Calculations on Pd12In3Sb (space group P4/mmm, No. 123) with r2SCAN yield a states at Fermi level with spin-orbit coupling of 0.59 per eV per atom.
With r2SCAN, we obtain for Y2Cu3Ga5 (space group P-4m2, No. 115) a permittivity at 633 nm (ε1) of -2.1 and a permittivity at 633 nm (ε2) of 17.
Calculations on Gd2H2I3Br (space group P3m1, No. 156) with r2SCAN+rVV10 shifted to the HSE06 gap yield an onset of direct absorption at 1 per μm of 4.20 eV, a calculated onset above band gap of 0.30 eV, an onset of direct absorption at 10 per μm of 4.65 eV, a direct absorption at 589 nm of 0.00 per μm and an efficiency of an ideal solar cell 0.5 μm thick by direct absorption of 0.0 %.
With r2SCAN, we obtain for the 99Ru Mössbauer spectrum of La2RuCu (space group P21/m) an isomer shift against Ru metal (Ru) of 0.13 mm/s, a quadrupole coupling (Ru) of -0.51 mm/s, a field gradient Vzz (Ru) of -6.52 ×10²¹ V/m² and a field gradient's asymmetry (Ru) of 0.44.
Calculations on MgPdPt4As (space group P4/mmm, No. 123) with r2SCAN yield a mean Bader basin volume (Mg) of 5.1 Å³, a mean Bader basin volume (Pd) of 16.8 Å³, a mean Bader basin volume (Pt) of 19.1 Å³ and a mean Bader basin volume (As) of 12.5 Å³.
With r2SCAN+rVV10, we obtain for Bi2ZnS4 (space group Fd-3m) an energy of formation of -0.5 eV per atom.
With r2SCAN, we obtain for TiCuAuAl (space group F-43m, No. 216) a reflectance (450 nm) of 37 %, a reflectance (550 nm) of 36 %, a reflectance (633 nm) of 42 % and a reflectance (650 nm) of 44 %.
With r2SCAN, we obtain for Y3Ag3Zn2 (space group P-62m, No. 189) a states at the Fermi level per eV per atom of its element (Y 4d) of 1.66, a states at the Fermi level per eV per atom of its element (Ag 4d) of 0.052 and a states at the Fermi level per eV per atom of its element (Zn 3d) of 0.020.
With r2SCAN, we obtain for Fe2TaSi (space group Cmcm, No. 63) a volume of 13 Å³ per atom.
With HSE06, we obtain for FrAlP2S7 (space group C2, No. 5) a calculated band gap of 3.7 eV.
Calculations on ordered Ba0.5Sr0.5IrN (space group P-4m2, No. 115) with r2SCAN yield a reflectance (450 nm) of 39 %, a reflectance (550 nm) of 37 %, a reflectance (633 nm) of 56 % and a reflectance (650 nm) of 57 %.
With r2SCAN, we obtain for YNi2Sn (space group Pmma, No. 51) an interband ε2 (3 eV) of 11 and an interband ε2 (5 eV) of 7.4.
Calculations on YMoRu (space group Imma) with r2SCAN yield a colour CIELAB (L*) of 85, a colour CIELAB (a*) of -1, a colour CIELAB (b*) of 2 and a colour CIELAB (C*) of 2.
Calculations on YMg2Ga2 (space group I4/mmm, No. 139) with r2SCAN yield a nearest neighbours (Ga–Ga) of 2.40 Å, a nearest neighbours (Mg–Ga) of 2.74 Å and a nearest neighbours (Y–Ga) of 3.24 Å.
Calculations on La3Pt4Sn4 (space group Immm, No. 71) with r2SCAN yield a mean interband ε2 from 800 to 2500 nm of 31.
With r2SCAN, we obtain for NbV2B4 (space group Immm, No. 71) a permittivity at 633 nm (ε1) of -0.78 and a permittivity at 633 nm (ε2) of 20.
With r2SCAN, we obtain for Na2HAsO4 (space group P21, No. 4) an electron mass (at 3° from [101]) of 0.46 m_e, an electron mass (along b) of 0.51 m_e and an electron mass (at 3° from [10−1]) of 0.52 m_e.
With r2SCAN+rVV10, we obtain for C30H28Co2N6O10 (space group P-1, No. 2) an electrons per atom (filled shells, C 2p) of 2.6, a band centre from the valence band top (filled shells, C 2p) of -5.90 eV, an electrons per atom (filled shells, O 2p) of 4.8 and a band centre from the valence band top (filled shells, O 2p) of -4.67 eV.
Calculations on Ta2NbSe2S4 (space group P3m1, No. 156) with r2SCAN+rVV10 yield a mean Bader charge (Ta) of 1.88 e, a mean Bader charge (Nb) of 1.49 e, a mean Bader charge (Se) of -0.73 e and a mean Bader charge (S) of -0.95 e.
Calculations on NH4BH4 (space group Pma2, No. 28) with r2SCAN+rVV10 yield an electron density of states mass of 0.55 m_e, an effective density of conduction states at 300 K of 1e+19 per cm³, a distance to the next conduction band of 1.53 eV, a hole mass of 1.5 m_e, a hole density of states mass of 5.3 m_e and an effective density of valence states at 300 K of 3.1e+20 per cm³.
With r2SCAN with spin–orbit coupling, we obtain for monazite-type CaSeO4 a valence spin splitting of 0.00 meV, a valence spin splitting coefficient α of 0.00 eV Å, a conduction spin splitting of 0.00 meV and a conduction spin splitting coefficient α of 0.00 eV Å.
Calculations on Ba3UZrS6 (space group R-3c, No. 167) with r2SCAN+rVV10 yield a mean electron mass of 1.30 electron masses.
With r2SCAN, we obtain for CaAu2Zn6 (space group P4/mmm) an absorption of a small sphere in water (400 to 700 nm) of 12 μm²/μm³ and an absorption of a small sphere in water (700 to 1350 nm) of 2.4 μm²/μm³.
Calculations on La4Co3CrO12 (space group P-1, No. 2) with HSE06 yield a sizes of the largest moments within atomic spheres (Cr) of 2.40 μB.